Simulation summary

When CuZn2Ge (Pmm2) is calculated with LDA (VWN), the electronic DOS in a window of about ±0.2 eV centered on the Fermi energy is 0.297 states/eV per atom and the average Fermi velocity is 9.350 10⁵ m/s. We ran PET-OMat-S (machine-learned potential) on Sn5C (P3m1) and found that its cell volume per atom is 29.7 Å^3/atom. When V4CrMn (P4/mmm) is calculated with DFT-r2SCAN (remark: without LO-TO splitting), the highest-frequency Γ mode without LO–TO splitting is 344 cm⁻¹. When Nb4ZnGaC2 (P-6m2) is calculated with rev-vdW-DF2 (remark: doubtful: it includes the strain energy of another functional's geometry), the E_f is -0.52 eV/atom.